Crystal & Space group & Theory & E$_{f}$ [eV/atom] \\
\hline
Hf1 Mo1 P1 & P$\bar{6}$2m, No. 189 & revTPSS & -1.06 \\